Calculated properties

Compound; Space group; System; Method; Remark; Directionally averaged hole effective mass (harmonic mean) [mₑ]
LaSi2NbO8; I-4m2, #119; -; GGA-PBE; doubtful; 1.381
CaCdF4 (calcium cadmium fluoride); C2/m, #12; -; GGA-PBEsol; doubtful; 4.125
Sb4Se3Te3; Pm, #6; freestanding sheet, 1-layer; PBE+D3(BJ); -; 0.447
MgSn2Ge3O6; Pmm2, #25; -; r²SCAN+rVV10; -; 0.769